[r2SCAN] Al2RuCo (space group P4/mmm): D(E) averaged from about 0.2 eV below to about 0.2 eV above E_F = 0.469 states/eV per atom, mean magnitude of the group velocity on the Fermi surface = 4.564 10⁵ m/s
[revPBE] NiRhCo2 (space group P3m1): D(E) averaged from about 0.2 eV below to about 0.2 eV above E_F = 1.067 states/eV per atom, mean magnitude of the group velocity on the Fermi surface = 2.968 10⁵ m/s, DOS spin polarization near E_F = -39.98 %, maximum spin magnetic moment on a single atom = 1.788 μB
[LDA] InB3N4 (space group P-6m2): D(E) averaged from about 0.2 eV below to about 0.2 eV above E_F = 0.076 states/eV per atom
[PBE+rVV10L] WZrSnSe6 (space group P3m1), pressurized to 2 GPa: D(E) averaged from about 0.2 eV below to about 0.2 eV above E_F = 0.237 states/eV per atom